Computed values

DFT (LDA) gives Al3GaSn4Te4 [#6] (remark: doubtful: it includes the strain energy of another functional's geometry) an excess enthalpy over a mechanical mixture of R-3m GaSnTe and R-3m AlSnTe of -1.330 meV atom⁻¹. DFT (LDA) gives AlGa3Sn4Te4 [#6] (remark: doubtful: it includes the strain energy of another functional's geometry) an excess enthalpy over a mechanical mixture of R-3m GaSnTe and R-3m AlSnTe of -1.199 meV atom⁻¹.